DFT results

Q: What does GGA-PBEsol give for a neutral Mg vacancy (next to 6 In and 2 Mg) in In8Mg3Ca3 (C2/m, #12) (28-atom simulation cell)?
A: The density of states N(E) averaged over approximately EF ± 0.4 eV is 0.360 states/eV per atom.

Q: What does r2SCAN meta-GGA give for FeNa3SiCO7 (P21/m, #11) (remark: not the ground state)?
A: The Debye temperature (elastic) is 420.6 K.

Q: What does optB88-vdW give for the (100) surface of BaRhPtIn2 (P4/nmm) (4.6 Å film) (remark: doubtful: it includes the strain energy of another functional's geometry)?
A: The surface energy per unit area is 0.9 J/m².

Task: estimate the GGA-PBEsol result for the (110) facet of RhLaGe (I41md, #109) (6.1 Å slab).
Answer: surface energy per unit area 1.0 J/m²

Task: estimate the HSE06 hybrid DFT result for a two-dimensional crystal of ZrSeTe (remark: doubtful).
Answer: ionization energy 5.2 eV

Q: What does HSE06 hybrid DFT give for a neutral Mo vacancy in Mo2FeCsO8 (P-3m1, #164) (36-atom simulation cell) (remark: not the ground state; doubtful)?
A: The calculated widest gap in the density of states around EF is 2.922 eV.

Q: What does MACE-MPA-0 (machine-learned potential) give for P substituting for Te (site 1 of 2) in Hf2Se3Te (P3m1) (1 in 8) (remark: doubtful: it includes the strain energy of another functional's geometry)?
A: The substitution energy E_sub is 0.7 eV.

Task: estimate the rVV10 result for LaFAt2 (R3m, #160).
Answer: c13 11.52 GPa, c33 35.77 GPa, c44 7.55 GPa and Voigt-Reuss-Hill Poisson ratio ν_VRH 0.300

Q: What does GGA-PBEsol give for a neutral Yb vacancy in Ni2YbSi2 (I4/mmm, #139) (25-atom simulation cell) (remark: doubtful: the average over energy may be far from the value at the Fermi level itself, and can even change the other way)?
A: The density of states N(E) averaged over approximately EF ± 0.4 eV is 2.117 states/eV per atom.

Task: estimate the PET-OMAD-S (machine-learned potential) result for SrSiAs2 (I-42d) (remark: without LO-TO splitting).
Answer: maximum zone-center phonon frequency (no LO-TO splitting) 402 cm^-1

Q: What does r2SCAN+SOC give for an Al dopant on a Zn site in Zn2HgCdTe4 (Pmm2, #25) (on 1 of 8 sublattice sites) (remark: doubtful: it includes the strain energy of another functional's geometry)?
A: The substitution energy E_sub is 0.8 eV.

Q: What does PBEsol+SOC give for Pu2AsP (P4/mmm)?
A: The net magnetization is 2.2 μB/atom.

Q: What does DFT-LDA give for hcp metallic silver?
A: The density of states N(E) averaged over approximately EF ± 0.4 eV is 0.285 states/eV per atom.

Task: estimate the B1WC result for a neutral Xe interstitial defect in BaPbO3 (barium lead oxide) (Imma, #74) (30-atom simulation cell).
Answer: calculated E_LUMO − E_HOMO 0.616 eV

Q: What does GGA-PBEsol give for an Al dopant on a Pb site in Pb2Ag5O6 (P-31m, #162) (on 1 of 4 sublattice sites)?
A: The density of states N(E) averaged over approximately EF ± 0.4 eV is 0.078 states/eV per atom.

Task: estimate the r2SCAN meta-GGA result for Sc2MoMn (P4mm).
Answer: unit-cell parameter a 3.053 Å, unit-cell parameter c 7.712 Å, calculated density 5.564 g cm⁻³, mean distance to the closest neighbouring atom 2.677 Å and shortest interatomic distance 2.524 Å

Task: estimate the r2SCAN+D3(BJ)-ATM result for Ag4Cu4PO5 (C2) (close pair) (remark: doubtful: the cells may be in different spin or electronic states, so their differences needn't come from the stated change).
Answer: density of states N(E) averaged over approximately EF ± 0.4 eV 0.141 states/eV per atom, net magnetic moment of the simulation cell (spin only) 3.994 Bohr magnetons and defect–defect interaction energy (negative if attractive) -2.427 eV

Q: What does r2SCAN meta-GGA give for a Bi dopant on a Se site (next to 3 Ga) in a sheet of AlGaSe2 (doped with 5.56% bismuth)?
A: The distance between the outermost atomic planes is 5.359 Å, the average bond length at the dopant site (3 nearest neighbors) is 2.757 Å and the change in the in-plane area per atom is 0.326 %.

Task: estimate the TM result for BiTe2 (C2/m) (remark: doubtful: it includes the strain energy of another functional's geometry).
Answer: formation energy per atom -0.2 eV atom⁻¹

Task: estimate the r2SCAN-L result for MgSc2Zn (P4mm).
Answer: density of states N(E) averaged over approximately EF ± 0.2 eV 1.071 states/eV per atom and mean Fermi speed 2.912 10⁵ m/s

Q: What does HSE06 hybrid DFT give for the (100) facet of Ba2HgSbBi (Cmc21, #36) (9.8 Å slab)?
A: The ionization energy is 3.9 eV.

Task: estimate the r2SCAN meta-GGA result for Mg2Ru2Sn (P4/mbm).
Answer: calculated VBM–CBM gap 0.0 eV

Task: estimate the MACE-MPA-0 (machine-learned potential) result for Mn3Zr2Ge4 (Fmmm, #69).
Answer: VRH shear modulus G 77.88 GPa, polycrystalline Young's modulus (Hill) 187.3 GPa, highest zone-center phonon frequency of the computed cell 262.8 cm^-1, Voigt-Reuss-Hill Poisson ratio ν_VRH 0.202, longitudinal wave velocity of the polycrystalline aggregate 5.317 km s⁻¹ and shear sound speed (polycrystalline) 3.248 km s⁻¹

Task: estimate the r2SCAN meta-GGA result for the (110) facet of CuSrGe (I41md, #109) (7.6 Å slab).
Answer: mean distance to the closest neighbouring atom 2.627 Å, extent of the slab's atomic coordinates along the surface normal 6.092 Å and shortest interatomic distance 2.324 Å

Q: What does DFT-LDA give for the (001) surface of Ca3Ir2Zn3 (Cmcm) (7.4 Å film) (remark: doubtful: it includes the strain energy of another functional's geometry)?
A: The surface energy per unit area is 1.3 J/m².

Q: What does r2SCAN meta-GGA give for the (110) facet of CsIF (I4/mmm, #139) (12.3 Å slab)?
A: The ionization energy is 5.4 eV.

Task: estimate the HSE06 hybrid DFT result for the (11-20) facet of Zr3YC2S2 (P3m1, #156) (6.9 Å slab).
Answer: calculated VBM–CBM gap 0.0 eV

Task: estimate the HSE06 hybrid DFT result for a Mg dopant on a Ca site in K2NiF4-type calcium orthosilicate (I4/mmm, #139) (on 1 of 10 sublattice sites).
Answer: calculated widest gap in the density of states around EF 6.259 eV and calculated E_LUMO − E_HOMO 6.259 eV

Q: What does GGA-PBEsol give for the (100) facet of Sn2GaMgBa (I-4m2, #119) (7.0 Å slab)?
A: The electron work function is 3.5 eV.

Q: What does vdW-DF3-opt1 give for the (100) surface of Nb2NiGe2 (C2/m) (8.6 Å film)?
A: The electron work function is 4.4 eV.

Q: What does PET-MAD-S 1.6 (machine-learned potential) give for HfTi2Sb (Cmcm)?
A: The formation energy per atom is -0.4 eV atom⁻¹.

Task: estimate the PET-OMAD-S (machine-learned potential) result for Ga5W4Ta2B3 (C2, #5) (remark: doubtful: the cell and its end members may not have kept one structure).
Answer: mixing enthalpy with respect to Immm TaW2B4 and Immm TaW2Ga4 251.3 meV/atom